Simulation summary

## O at the Σ5 (310)[001] symmetric tilt grain boundary in fcc Al, one solute atom per 1.01 nm²
DFT-r2SCAN results
remark: not checked against measurements
surface binding energy of the solute relative to an interstitial site in bulk Al, negative for binding, at the most stable site on either fracture surface: -0.53 eV